| compound | functional | remark | result |
|---|---|---|---|
| monoclinic NbSe3(001)/cubic SiGe(110) junction | r2SCAN+rVV10 | this method failed a lab check: work of separation | work of separation (WoS) 1.21 J m⁻² |
| rhombohedral Ga2O3(0001)/trigonal MgBr2(0001) junction | r2SCAN+rVV10 | - | work of separation (WoS) 0.30 J m⁻²; shortest nearest-neighbor distance across the interface 2.90 Å; interface dipole potential 0.44 eV |
| Fm-3m YSe(100) on P63mc InN(10-10) | r2SCAN+rVV10 | this method failed a lab check: work of separation | work of separation (WoS) 1.79 J m⁻² |
| tetragonal BaHfN2(001)/orthorhombic RuP2(101) junction | r2SCAN+rVV10 | - | work of separation (WoS) 0.84 J m⁻²; shortest nearest-neighbor distance across the interface 3.29 Å; interface dipole potential -2.72 eV |
| tetragonal AgInSe2(101)/cubic Mg2Si(110) junction | r2SCAN+rVV10 | - | work of separation (WoS) 1.00 J m⁻²; shortest nearest-neighbor distance across the interface 2.39 Å; interface dipole potential 0.82 eV |
| trigonal HfS2(0001)/orthorhombic Cu2HgSiS4(010) junction | r2SCAN+rVV10 | - | work of separation (WoS) 0.27 J m⁻²; shortest nearest-neighbor distance across the interface 2.44 Å; interface dipole potential -0.07 eV |
| cubic BaMoO3(100)/trigonal Te(10-10) junction | r2SCAN+rVV10 | this method failed a lab check: work of separation | work of separation (WoS) 1.07 J m⁻² |
| rhombohedral ZnPdF6(01-12)/monoclinic ScTaO4(010) junction | r2SCAN+rVV10 | - | work of separation (WoS) 0.65 J m⁻²; shortest nearest-neighbor distance across the interface 2.19 Å; interface dipole potential 0.29 eV |
| Fm-3m TiC(100) on I4/mcm Co2B(110) | r2SCAN+rVV10 | - | work of separation (WoS) 3.58 J m⁻²; shortest nearest-neighbor distance across the interface 1.99 Å; ΔΦ (TiC relative to Co2B) -0.25 eV |
| CoAl(110)–Ta-terminated tungsten carbide-type TaN(10−12) interface | r2SCAN+rVV10 | - | interfacial cleavage energy 3.75 J m⁻²; work of adhesion (capped at twice the metal surface energy) 3.75 J m⁻²; contact angle 66 deg; interfacial distance 2.03 Å |
| Fm-3m ScAs(100) on Cmcm BaCu4S3(010) | r2SCAN+rVV10 | this method failed a lab check: work of separation | work of separation (WoS) 0.81 J m⁻² |
| tetragonal AlInP2(100) [zincblende (110)]/trigonal CaMg2Sb2(0001) junction | r2SCAN+rVV10 | - | work of separation (WoS) 0.88 J m⁻²; shortest nearest-neighbor distance across the interface 2.49 Å; interface dipole potential 1.04 eV |